Simulation summary

gaseous Ta(NtBu)(OH)2⁻, singlet, anion of: (tert-butylimido)dihydroxotantalum / ωB97X-D3(BJ) / Hirshfeld charge on Ta 0.12 e / tert-butylimide ligand charge (Hirshfeld) -0.58 e / net Hirshfeld charge per coordinated OH group -0.27 e
gaseous TaCl3(OMe)⁺, singlet, cation of: trichloro(methoxo)tantalum / ωB97X-D3(BJ) / Hirshfeld charge on Ta 0.84 e / charge on each chlorine atom by Hirshfeld partitioning 0.01 e / methoxy group Hirshfeld charge q(OMe) 0.12 e